Simulation summary

1. Ru(0001) (clean surface), (cyclopentadienyl)tris(dimethylamido)hafnium adsorbed on a full inhibitor layer of methanethiol (bound by MeSH → CH3S* + ½ H2; 6.3 per nm²), 1.57 nm² cell: optB88-vdW//r2SCAN+rVV10 (remark: not checked against measurements) molecular E_ads, negative for exothermic adsorption -0.83 eV
2. germanium (100) surface, 2×1 dimer reconstruction, with one hydrogen atom on each dimer atom, methylsilane adsorbed, 1.28 nm² cell: ωB97M-V//r2SCAN+rVV10 (remark: not checked against measurements) molecular E_ads, negative for exothermic adsorption -0.34 eV
3. W(110) (clean surface), bis(ethylcyclopentadienyl)ruthenium adsorbed on a full inhibitor layer of bis(dimethylamino)dimethylsilane (bound by SiMe2(NMe2)2 → SiC4H12N* + C2H6N*; 1.3 per nm²), 1.48 nm² cell: r2SCAN+rVV10 (remark: not checked against measurements) molecular E_ads, negative for exothermic adsorption -0.77 eV
4. a-HfO2 (6.7 OH/nm²), tetrakis(tert-butoxo)hafnium adsorbed on a full inhibitor layer of acetylacetone (enol) (bound by Hacac + OH* → C5H7O2* + H2O; 3.3 per nm²), less one molecule per cell,, 1.19 nm² cell: HSE06-D3(BJ)//r2SCAN+rVV10 (remark: not checked against measurements; crowded by its periodic images; one patch of a glass that a learned potential made) molecular E_ads, negative for exothermic adsorption -0.97 eV